First-principles data

r2SCAN meta-GGA gives Mg13O12(O2) [R-3] a formation energy of -2.78 eV/atom.